compound	symmetry	case	theory	remark	net spin moment of the cell [μB]	largest spin moment on one atom [μB]
Li2ThTl2S4	C2/m	Bi substituting for S (next to 1 Li), 1 in 16	GGA-PBEsol	doubtful: the moment doesn't fit the electron count, so bands are partly filled on this k-mesh	0.560	0.153